DFT results

1. the aqueous cleavage of the Zn-O bond of Zn(OH)(H2O)2-OZn(OH)(H2O)2 (a cluster model of an oxide of In, Ga, Zn or Sn, such as IGZO or ITO) by HF, 3 further explicit waters, etchant at 1 mol/L, a path on which the metal first binds the new group: r²SCAN-D4/SMD//B3LYP-D4 (remark: this method missed its lab check; includes the metal's uptake of water; the metal may hold too few waters; forms with a further bridge, which can be much lower, were left out) complexation free energy at 25 °C (reactant complex minus separated reactants) -35.9 kJ mol⁻¹, first transition-state free energy referenced to the reactants at infinite separation (zinc–fluorine bond formation, 25 °C) -26.7 kJ mol⁻¹, G_rel of the intermediate after coordination of a new non-water ligand to the metal and before bond cleavage (25 °C, reference: separated reactants) -37.9 kJ mol⁻¹, ΔG_TS2 relative to the free reactants (Zn-O breaking, T = 25 °C) -7.6 kJ mol⁻¹, Gibbs energy ΔG of the post-reactive complex relative to the reactants at infinite separation (25 °C) -30.4 kJ mol⁻¹
2. water-induced In–P bond scission in aqueous In(OH)₂(H₂O)-PH₂ (a molecular model of InP), hydrolytic cleavage in neat water with 4 additional explicit waters: LC-ωPBE-D3(BJ)/SMD//B3LYP-D4 (remark: this method missed its lab check; includes the metal's uptake of water; the metal may hold too few waters) complexation free energy at 25 °C (reactant complex minus separated reactants) 2.0 kJ mol⁻¹, Gibbs energy of the first transition state relative to the separated reactants (3 H transfers, 25 °C) 73.6 kJ/mol, G_rel of the intermediate (bond retained, no new ligand but H₂O on the metal, T = 25 °C, isolated reactants as zero) 24.4 kJ mol⁻¹, Gibbs energy ΔG of the post-reactive complex relative to the reactants at infinite separation (25 °C) 20.4 kJ mol⁻¹
3. the aqueous cleavage of the Ga-As bond of Ga(OH)2(H2O)-AsH2 (a cluster model of GaAs) by acid hydrolysis with H3O⁺, 2 further explicit waters, etchant at 1 mol/L, hydrolysis: PBE0-D3(BJ)/SMD//B3LYP-D4 (remark: this method missed its lab check; includes the metal's uptake of water; the metal may hold too few waters) complexation free energy at 25 °C (reactant complex minus separated reactants) -29.2 kJ mol⁻¹, Gibbs energy of the first transition state relative to the separated reactants (3 H transfers, 25 °C) 33.1 kJ/mol, G_rel of the intermediate (bond retained, no new ligand but H₂O on the metal, T = 25 °C, isolated reactants as zero) 3.0 kJ mol⁻¹, Gibbs energy ΔG of the post-reactive complex relative to the reactants at infinite separation (25 °C) 2.3 kJ mol⁻¹
4. oxidation of the In–N bond in the InN cluster model In(OH)₂(H₂O)-NH₂ by H₂O₂ in aqueous solution, explicit solvation by 3 extra waters, 1 molar etchant, oxidation in more than one elementary step: LC-ωPBE-D3(BJ)/SMD//B3LYP-D4 (remark: this method missed its lab check; includes the metal's uptake of water; the metal may hold too few waters) complexation free energy at 25 °C (reactant complex minus separated reactants) -3.8 kJ mol⁻¹, first transition-state free energy referenced to the reactants at infinite separation (indium–oxygen bond formation, 25 °C) 34.1 kJ mol⁻¹, G_rel of the intermediate after coordination of a new non-water ligand to the metal and before bond cleavage (25 °C, reference: separated reactants) 0.1 kJ mol⁻¹, Gibbs energy of the second transition state relative to the separated reactants (In-O forms, N-O forms, In-N breaks and O-O breaks, 25 °C) 165.8 kJ/mol, Gibbs energy ΔG of the post-reactive complex relative to the reactants at infinite separation (25 °C) -82.7 kJ mol⁻¹
5. Si–N bond cleavage in SiH₃-NHSiH₃ (H-rich nitride or polysilazane model cluster) via acidic hydrolysis with aqueous H₃O⁺, plus 3 explicit H2O, etchant conc. 1 M, proceeding associatively: DLPNO-CCSD(T)/CBS//B3LYP-D4 plus ωB97M-V/SMD solvation (remark: this method missed its lab check) complexation free energy at 25 °C (reactant complex minus separated reactants) 30.0 kJ mol⁻¹, free energy ΔG of the reaction intermediate referenced to infinitely separated reactants (adduct, 25 °C) 12.5 kJ mol⁻¹, Gibbs energy ΔG of the post-reactive complex relative to the reactants at infinite separation (25 °C) -26.6 kJ mol⁻¹
6. the aqueous cleavage of the Si-O bond of Si(OSiH3)3-OH (a cluster model of SiO2) by H3PO4, 3 further explicit waters, etchant at 1 mol/L, associative path: ωB97M-V/C-PCM//B3LYP-D4 (remark: this method missed its lab check) complexation free energy at 25 °C (reactant complex minus separated reactants) 23.2 kJ mol⁻¹, first transition-state free energy referenced to the reactants at infinite separation (silicon–oxygen bond formation, 25 °C) 54.4 kJ mol⁻¹, G_rel of the 1st intermediate (adduct, T = 25 °C, referenced to separated reactants) 50.5 kJ mol⁻¹, Gibbs free energy of the second transition state (H transfer) relative to the separated reactants at 25 °C 69.5 kJ mol⁻¹, G_rel of intermediate 2 (adduct, 25 °C, reference: reactants at infinite separation) 52.7 kJ mol⁻¹, G_rel of the 3rd TS (Si-O bond-breaking step, T = 25 °C, zero at isolated reactants) 53.4 kJ mol⁻¹
7. aqueous Ge(GeH₃)₂(OH)-SiH₃ + HF reaction (Ge–Si cleavage, SiGe cluster model), direct reaction in 1 M etchant without forming an adduct, 3 extra explicit solvent waters: PBE0-D3(BJ)/SMD//B3LYP-D4 (remark: this method missed its lab check) complexation free energy at 25 °C (reactant complex minus separated reactants) 13.3 kJ mol⁻¹, Gibbs free energy of the transition state (Ge–F formation, Ge–Si cleavage, 2 H transfers) relative to the separated reactants at 25 °C 152.0 kJ mol⁻¹, Gibbs energy ΔG of the post-reactive complex relative to the reactants at infinite separation (25 °C) 5.6 kJ mol⁻¹
8. Sn-O scission by HCl(aq) in Sn(OH)₃-OSn(OH)₂CH₃ (Sn-oxo resist cluster model), with 3 extra waters treated explicitly, 1 mol L⁻¹ preassembled etchant, metal first coordinates the incoming group: PBE0-D3(BJ)/SMD//B3LYP-D4 (remark: this method missed its lab check; includes the metal's uptake of water; the metal may hold too few waters; forms with a further bridge, which can be much lower, were left out) complexation free energy at 25 °C (reactant complex minus separated reactants) -45.3 kJ mol⁻¹, first transition-state free energy referenced to the reactants at infinite separation (tin–chlorine bond formation, 25 °C) -26.1 kJ mol⁻¹, G_rel of the intermediate after coordination of a new non-water ligand to the metal and before bond cleavage (25 °C, reference: separated reactants) -74.9 kJ mol⁻¹, ΔG_TS2 relative to the free reactants (Sn-O breaking, T = 25 °C) -48.4 kJ mol⁻¹, Gibbs energy ΔG of the post-reactive complex relative to the reactants at infinite separation (25 °C) -66.5 kJ mol⁻¹
9. H₃O⁺-assisted cleavage of the Si–N bond of Si(NH₂)F₂-N(SiH₃)₂ (a Si3N4 model cluster) by HF in water, 3 extra explicit H2O, [preassociated etchant] = 1 M, associative mechanism: LC-ωPBE-D3(BJ)/SMD//B3LYP-D4 (remark: this method missed its lab check) complexation free energy at 25 °C (reactant complex minus separated reactants) 17.3 kJ mol⁻¹, free energy of TS1 (Si–F formation with H transfer) relative to the isolated reactants at 25 °C 20.6 kJ mol⁻¹, G_rel of the 1st intermediate (adduct, T = 25 °C, referenced to separated reactants) -33.6 kJ mol⁻¹, ΔG‡(TS2) with respect to the separated reactants for Si–O bond formation at 25 °C -13.6 kJ mol⁻¹, G_rel of intermediate 2 (adduct, 25 °C, reference: reactants at infinite separation) -31.7 kJ mol⁻¹, free energy of the H-transfer transition state TS3 relative to the isolated reactants at 25 °C -22.4 kJ mol⁻¹
10. the aqueous cleavage of the Si-H bond of Si(SiH3)(PH2)(OH)-H (a cluster model of silicon with phosphorus) by HF2⁻, 3 further explicit waters, etchant at 1 mol/L, associative path: LC-ωPBE-D3(BJ)/SMD//B3LYP-D4 (remark: this method missed its lab check) complexation free energy at 25 °C (reactant complex minus separated reactants) 26.3 kJ mol⁻¹, first transition-state free energy referenced to the reactants at infinite separation (silicon–fluorine bond formation, 25 °C) 58.5 kJ mol⁻¹, free energy ΔG of the reaction intermediate referenced to infinitely separated reactants (adduct, 25 °C) 37.7 kJ mol⁻¹, ΔG_TS2 (Si-H breaking + H transfer, T = 25 °C, relative to the free reactants) 65.1 kJ mol⁻¹, Gibbs energy ΔG of the post-reactive complex relative to the reactants at infinite separation (25 °C) -70.3 kJ mol⁻¹
11. Si-N bond breaking by OH⁻ (aqueous, SiO_xN_y cluster model Si(OSiH₃)₃-NHSiH₃), plus 3 explicit H2O, etchant conc. 1 M, proceeding associatively: r²SCAN-D4/SMD//B3LYP-D4 (remark: this method missed its lab check) complexation free energy at 25 °C (reactant complex minus separated reactants) 29.2 kJ mol⁻¹, first transition-state free energy referenced to the reactants at infinite separation (silicon–oxygen bond formation, 25 °C) 38.0 kJ mol⁻¹, G_rel of the 1st intermediate (adduct, T = 25 °C, referenced to separated reactants) -1.4 kJ mol⁻¹, Gibbs free energy of the second transition state (H transfer) relative to the separated reactants at 25 °C 27.4 kJ mol⁻¹, G_rel of intermediate 2 (adduct, 25 °C, reference: reactants at infinite separation) 19.9 kJ mol⁻¹, Gibbs energy ΔG of the post-reactive complex relative to the reactants at infinite separation (25 °C) -40.1 kJ mol⁻¹
12. the aqueous cleavage of the Si-O bond of Si-OH at a corner of the cage Si4O6, whose other corners bear H (a cluster model of SiO2) by HF, 3 further explicit waters, etchant at 1 mol/L, associative path: ωB97M-V/SMD//B3LYP-D4 (remark: this method missed its lab check) complexation free energy at 25 °C (reactant complex minus separated reactants) 29.1 kJ mol⁻¹, first transition-state free energy referenced to the reactants at infinite separation (silicon–fluorine bond formation, 25 °C) 42.9 kJ mol⁻¹, G_rel of the 1st intermediate (adduct, T = 25 °C, referenced to separated reactants) 25.4 kJ mol⁻¹, Gibbs free energy of the second transition state (H transfer) relative to the separated reactants at 25 °C 28.2 kJ mol⁻¹, G_rel of intermediate 2 (adduct, 25 °C, reference: reactants at infinite separation) 17.0 kJ mol⁻¹, Gibbs energy of the third activated complex (Si-O bond forming) minus the summed Gibbs energies of the individual reactants at 25 °C 33.6 kJ mol⁻¹